Calculated properties

an O vacancy with added 2 F near the interface of Al2O3 on Al0.25Ga0.75N(0001), 1.1 Å into the amorphous Al2O3 from interface 2, the N face, (000-1), of Al0.25Ga0.75N against Al2O3 by HSE (remark: one site in one model; shallow levels aren't counted) → charge state stable throughout the band gap of Al0.25Ga0.75N 0.00 e
Ga dangling bond (backed by three N) with added F near the interface of SiO2 on the polar faces of Al0.25Ga0.75N, in the Al0.25Ga0.75N layer, 0.6 Å from its metal-polar (0001) boundary with SiO2 (interface 1) by r²SCAN (remark: one site in one model; shallow levels aren't counted; a lower structure may be missing; the passivant also bonds to other atoms) → charge state stable throughout the band gap of Al0.25Ga0.75N 0.00 e